Simulation summary

As2 In5 Sb3 [Immm] by SevenNet-0 (machine-learned potential) -> volume per atom 26.8 Å³/atom